DFT results

According to DFT-PBE, monoclinic In2GaAlAs4 in Pm, No. 6 (biaxial ε∥ = -3%, (100) plane) has a longest Al–neighbour distance in the first coordination sphere of 2.486 angstrom and an out-of-plane strain ε⊥ for the (100) orientation of 1.484 %.
According to AM05, tetragonal Fe2Co2MnNi in P4/mmm, No. 123 has a density of electronic states g(E) within roughly 0.2 eV on either side of the Fermi level of 0.954 states/eV per atom, a degree of spin polarisation around EF of -57.93 % and a highest spin magnetic moment among all atomic sites of 3.138 μB.
According to GLLB-SC, ZrSiC2 in R3m (+2.25% uniaxial strain along [0001]) has a calculated band gap of 1.94 eV.
At the PBE+D3(BJ) level, monoclinic WMoTe4 in P21/m, No. 11 (remark: doubtful: the average over energy may be far from the value at the Fermi level itself, and can even change the other way) shows a density of electronic states g(E) within roughly 0.4 eV on either side of the Fermi level of 0.339 states/eV per atom.
At the vdW-DF-cx level, MoPt2-type VPt2 in Immm, No. 71 shows a density of electronic states g(E) within roughly 0.2 eV on either side of the Fermi level of 0.689 states/eV per atom and an average electron speed at the Fermi level of 4.632 10⁵ m/s.
According to DFT-PBEsol, Zn2SeTe in P3m1 (at 4 GPa) (remark: without LO-TO splitting) has a highest-frequency Γ mode without LO–TO splitting of 235 1/cm.
According to RPBE, rhombohedral AgCrSeTe in R3m, No. 160 has a magnetization M of 0.75 μB/atom.
At the SevenNet-0 (machine-learned potential) level, monoclinic Li2GaAlO4 in Pc, No. 7 shows a formation energy of -2.42 eV atom⁻¹.
According to r²SCAN+rVV10, Cu2TeSe in P-6m2 has a density of electronic states g(E) within roughly 0.4 eV on either side of the Fermi level of 0.338 states/eV per atom.
At the LAK level, B2 TiRh shows a formation energy of -0.74 eV atom⁻¹. Experiment gives TiRh (phase not stated) a formation enthalpy of -143 kJ/mol, or -0.741 eV/atom (calorimetry at 1400 K, high-temperature mixing calorimetry).
According to DFT-PBEsol, trigonal HgZnS2 in P3m1, No. 156 has a formation energy of -0.46 eV atom⁻¹.
At the HSE06@PBE level, tetragonal YInN2 in P4/nmm, No. 129 (biaxial ε∥ = +0.75%, (001) plane) shows a calculated band gap of 1.70 eV.
At the PET-OMAD-S (machine-learned potential) level, HfNi4Sn in F-43m (+1% biaxial strain in the (001) plane) shows an energy relative to the unstrained structure of 1.668 meV per atom and a half-trace of the in-plane stress tensor (compression negative) of 2.012 GPa.
At the Stillinger-Weber (force field) level, a sheet of W2SSe3 (+3% uniaxial strain in its plane, at right angles to a shortest lattice vector) shows an energy relative to the unstrained structure of 10.36 meV per atom and a 2D uniaxial stress σ (positive in tension) of 3.575 N/m.
At the DFT-PBEsol level, trigonal WSiC2 in P3m1, No. 156 (under 16 GPa pressure) shows a volume of 10.8 Å³ per atom.
At the PET-OMat-S (machine-learned potential) level, monoclinic Au2GeS3 in Cc, No. 9 shows a formation energy of -0.09 eV atom⁻¹.